DFT results

When ScZrRuZn [F-43m] is calculated with r2SCAN, the reflectivity at 450 nm is 45 %, the reflectivity at 550 nm is 50 %, the reflectivity at 633 nm is 48 % and the reflectivity at 650 nm is 49 %.
We ran r2SCAN on Nb2Pd8As [Immm] and found that its reflectivity at 450 nm is 55 %, its reflectivity at 550 nm is 58 %, its reflectivity at 633 nm is 58 % and its reflectivity at 650 nm is 57 %.
When IrPd2Zn4 [I4/mmm] is calculated with r2SCAN, the reflectivity at 450 nm is 48 %, the reflectivity at 550 nm is 53 %, the reflectivity at 633 nm is 52 % and the reflectivity at 650 nm is 53 %.
We ran r2SCAN on Zr2Cu2Zn15 [R-3m] and found that its reflectivity at 450 nm is 48 %, its reflectivity at 550 nm is 49 %, its reflectivity at 633 nm is 53 % and its reflectivity at 650 nm is 54 %.
When Nb2BeB [Amm2] is calculated with r2SCAN, the reflectivity at 450 nm is 47 %, the reflectivity at 550 nm is 50 %, the reflectivity at 633 nm is 51 % and the reflectivity at 650 nm is 52 %.
We ran r2SCAN on Ti4Co3Cu [Pmmm] and found that its reflectivity at 450 nm is 52 %, its reflectivity at 550 nm is 46 %, its reflectivity at 633 nm is 45 % and its reflectivity at 650 nm is 45 %.
We ran r2SCAN on Y6MgRh2 [Immm] and found that its reflectivity at 450 nm is 52 %, its reflectivity at 550 nm is 56 %, its reflectivity at 633 nm is 58 % and its reflectivity at 650 nm is 56 %.
When Nb4Ni2N [Fd-3m] is calculated with r2SCAN, the reflectivity at 450 nm is 51 %, the reflectivity at 550 nm is 54 %, the reflectivity at 633 nm is 55 % and the reflectivity at 650 nm is 56 %.
When FeRh4CuIn2 [P4/mmm] is calculated with r2SCAN, the reflectivity at 450 nm is 57 %, the reflectivity at 550 nm is 59 %, the reflectivity at 633 nm is 59 % and the reflectivity at 650 nm is 59 %.
When Hf3Ir3GaGe2 [P-62m] is calculated with r2SCAN, the reflectivity at 450 nm is 47 %, the reflectivity at 550 nm is 47 %, the reflectivity at 633 nm is 51 % and the reflectivity at 650 nm is 52 %.
When Ti4CuC2S [P-6m2] is calculated with r2SCAN, the reflectivity at 450 nm is 48 %, the reflectivity at 550 nm is 43 %, the reflectivity at 633 nm is 47 % and the reflectivity at 650 nm is 47 %.
We ran r2SCAN on Rh6IrGa [P4/mmm] and found that its reflectivity at 450 nm is 70 %, its reflectivity at 550 nm is 77 %, its reflectivity at 633 nm is 78 % and its reflectivity at 650 nm is 78 %.
We ran r2SCAN on Ca4Ag3Zn [Pmm2] and found that its reflectivity at 450 nm is 67 %, its reflectivity at 550 nm is 71 %, its reflectivity at 633 nm is 69 % and its reflectivity at 650 nm is 68 %.
When Fe4CoGa2 [R-3m] is calculated with r2SCAN, the reflectivity at 450 nm is 46 %, the reflectivity at 550 nm is 53 %, the reflectivity at 633 nm is 57 % and the reflectivity at 650 nm is 56 %.
When La3Cu4Si4 [Immm] is calculated with r2SCAN, the reflectivity at 450 nm is 43 %, the reflectivity at 550 nm is 46 %, the reflectivity at 633 nm is 44 % and the reflectivity at 650 nm is 44 %.
We ran r2SCAN on In3Ga8Sn [P3m1] and found that its reflectivity at 450 nm is 93 %, its reflectivity at 550 nm is 93 %, its reflectivity at 633 nm is 92 % and its reflectivity at 650 nm is 92 %.
When Ta3V8Pt [R3m] is calculated with r2SCAN, the reflectivity at 450 nm is 57 %, the reflectivity at 550 nm is 61 %, the reflectivity at 633 nm is 61 % and the reflectivity at 650 nm is 61 %.
We ran r2SCAN on Zr5Sn3Ge [P63/mcm] and found that its reflectivity at 450 nm is 46 %, its reflectivity at 550 nm is 48 %, its reflectivity at 633 nm is 52 % and its reflectivity at 650 nm is 51 %.
We ran r2SCAN on Mg2Pt3Au3 [Pmmm] and found that its reflectivity at 450 nm is 61 %, its reflectivity at 550 nm is 64 %, its reflectivity at 633 nm is 61 % and its reflectivity at 650 nm is 62 %.
We ran r2SCAN on Ca2TlN [Cmcm] and found that its reflectivity at 450 nm is 37 %, its reflectivity at 550 nm is 39 %, its reflectivity at 633 nm is 51 % and its reflectivity at 650 nm is 54 %.
We ran r2SCAN on Mg8IrGe2 [C2/m] and found that its reflectivity at 450 nm is 63 %, its reflectivity at 550 nm is 58 %, its reflectivity at 633 nm is 58 % and its reflectivity at 650 nm is 58 %.
We ran r2SCAN on Zr5SiBi3 [P63/mcm] and found that its reflectivity at 450 nm is 45 %, its reflectivity at 550 nm is 51 %, its reflectivity at 633 nm is 54 % and its reflectivity at 650 nm is 56 %.
When Ti3NSe [Cmcm] is calculated with r2SCAN, the reflectivity at 450 nm is 52 %, the reflectivity at 550 nm is 56 %, the reflectivity at 633 nm is 57 % and the reflectivity at 650 nm is 57 %.
When Lu5Pb3 [P63/mcm] is calculated with r2SCAN, the reflectivity at 450 nm is 52 %, the reflectivity at 550 nm is 54 %, the reflectivity at 633 nm is 53 % and the reflectivity at 650 nm is 52 %.